Computed values

Within PBE, the P_S defect (site 4 of 4) in CdS3Zn2 (R3, #146) (1 of 12 replaced) is found to have a ΔE_sub of 2.3 eV.
Within r2SCAN+rVV10, Co3Fe2Ni3 (Pmmm, #47) (remark: doubtful: it includes the strain energy of another functional's geometry) is found to have a ΔEf of -0.1 eV atom⁻¹.